- Sc-doped polar orthorhombic ZrO2 (Pca2₁) with Sc on 6.25% of cation sites and charge-compensating vacancies on 1.56% of O sites, (111) film, +1% epitaxial strain, one Zr30Sc2O63 SQS supercell: GGA-PBEsol (remark: not checked against measurements) a-axis lattice parameter 5.266 Å, cell parameter b 5.064 Å, lattice parameter c 5.103 Å